cubic CaMg3O4 (space group Pm-3m, #221) by PBEsol → energy of formation -2.76 eV per atom